DFT results

Mo2P in P63/mmc | DFT-r2SCAN | density: 8.29 g/cm³ | energy above competing phases: 165 meV/atom | cohesive energy: 5.19 eV/atom | states at Fermi level: 0.59 per eV per atom
lithium molybdate (Li2MoO4) in P-42m | DFT-r2SCAN | density: 3.18 g/cm³ | cohesive energy: 5.13 eV/atom; vs lab value: Li2MoO4 (R-3): density 3.03 g/cm³ (single crystal)
Ca3GaAs3 in Pnma | DFT-r2SCAN | density: 4.01 g/cm³ | energy above competing phases: -22 meV/atom | cohesive energy: 3.73 eV/atom; vs lab value: density 4.02 g/cm³ (orthorhombic, calculated from X-ray cell)
RhIrAl2 in Fm-3m | DFT-r2SCAN | density: 10.88 g/cm³ | cohesive energy: 6.04 eV/atom | states at Fermi level: 0.293 per eV per atom